DFT results

ωB97X-D3(BJ) gives the first-order saddle point on the gas-phase protolysis pathway from In(CH3)3 + CH3OH to In(CH3O)(CH3)2 + CH4 (along the singlet reaction coordinate) an absolute frequency of the imaginary mode of 1337 cm⁻¹ and a Hirshfeld charge of the first reactant fragment of 0.11 e.